(101)-oriented α-cristobalite SiO2 with 2.4 O–TMS and 2.4 OH surface groups per 100 Å², band of the rock of CH3 bonded to Si (mixed with the motion of the slab's own bonds; the highest in wavenumber of 3 such; 4 modes per cell) at the reacting site before the step O-H* + HfCl4 → O-HfCl3* + HCl, A_cell = 1.6 nm²
functional: DFT-PBEsol
remark: such values missed their lab check in r2SCAN+rVV10; one of several forms of this termination; less sure, as it couples to atoms that were held
intensity-weighted mean harmonic frequency: 790 cm-1